Computed values

## a-HfO2 on a-In3GaZn2O8, Zn atom (bonded to 3 O at 1.85 to 1.94 Å; 2.1 Å from the defect's centre; 1.5 Å into the amorphous In3GaZn2O8 from the interface) at an O vacancy (charge +2; 0.5 Å into the amorphous In3GaZn2O8 from the interface) in a stack
HSE06 ΔSCF results
remark: atoms' shifts narrowly missed their lab check; one small model of the interface; includes a wider rearrangement of the stack
ΔE_B(Zn 2p) relative to the same atom in the defect-free system: 1.52 eV